GGA-PBEsol run on substitutional Cu on Ni sites at the (110) twin boundary of MnP-type NiSi, areal solute density 1/0.68 nm⁻² (remark: not checked against measurements) finished: E_seg,min (from a substitutional site in bulk NiSi, negative if bound) = -0.25 eV